Computed values

crystal, system, functional, remark, barrier to splitting gaseous CO2 in RPBE [eV], transition-state energy for splitting CO2 in RPBE [eV]
L12 Ni3Ge, (111) slab, RPBE, "on (111), nearest to Ni", 1.2, 1.20